Calculated properties

At the DFT-r2SCAN level, ordered Ge0.5Si0.5O2 (space group P-421m, #113) shows a computed band gap of 4.07 eV.
Experiment gives Au (Fm-3m) a mean surface energy of 1.4 J/m² (solid-vapor). According to EAM (force field), body-centered cubic gold(001) surface (14.9 Å film) has a surface energy γ of 0.71 J m⁻².